{"compound": "Al_Ni defect 0.7 Å beneath the Si-terminated (111) surface of NiSi2", "method": "rev-vdW-DF2", "remark": "this method missed its lab check on pure metals; reference state: metastable, as a structure with a displaced host atom lies lower", "segregation energy (from the like site 3.8 Å deep, negative if this site is favored) [eV]": -1.02}
{"compound": "substitutional Ge at a top-layer Si site of Co/Si-terminated CoSi(100)", "method": "BEEF-vdW on rescaled rev-vdW-DF2 geometries", "remark": "the same calculation in rev-vdW-DF2 missed its lab check on pure metals", "segregation energy (from the like site 4.4 Å deep, negative if this site is favored) [eV]": -0.85}